Simulation summary

Formula & System & Method & Remark & Thermochemical threshold energy at 0 K [eV] \\
\hline
gas-phase ion-pair formation e⁻ + Te(NH2)(OtBu) → Te(NH2)⁻ + OtBu⁺ (rearranged) + e⁻ & - & CCSD(T)//ωB97X-D3(BJ) & not checked against measurements & 6.82 \\
the gas-phase dissociative electron attachment e⁻ + PH2(hmds) → PH(hmds)⁻ + H & hmds: bis(trimethylsilyl)amido & B2GP-PLYP-D3(BJ)//ωB97X-D3(BJ) & not checked against measurements & 2.01 \\
gas-phase ion-pair formation e⁻ + Mg(OH)(acac) → Mg(OH)⁺ + acac⁻ + e⁻ & acac: acetylacetonato & ωB97M-V//ωB97X-D3(BJ) & not checked against measurements & 9.82 \\
gas-phase dissociative ionization ScCl3(py) + e⁻ → ScCl3 + C5H5N⁺ + 2 e⁻ & py: pyridine & ωB97M-V//ωB97X-D3(BJ) & not checked against measurements & 10.84 \\